{"compound": "wurtzite beryllium telluride", "system": "(10-10)-oriented surface", "method": "HSE06, as a correction to r²SCAN+rVV10", "E_vac − E_VBM (HSE06) [eV]": 5.54, "EA (HSE06, most stable surface) [eV]": 2.65}
{"compound": "Cs3SeS4", "space_group": "C2", "method": "r²SCAN+rVV10", "net magnetization [μB/atom]": 0.00}
{"compound": "K24Ir8O33", "space_group": "Amm2", "method": "r²SCAN", "formation energy per atom [eV/atom]": -1.38}
{"compound": "Mg2Al2Te2S3", "space_group": "P-3m1", "system": "lithium-for-magnesium substitution", "method": "the study of a defect (r²SCAN+rVV10, against HSE06's band edges, with one trapped carrier's self-interaction removed)", "E_form (mid-gap Fermi level, growth conditions favoring the defect) [eV]": 0.87}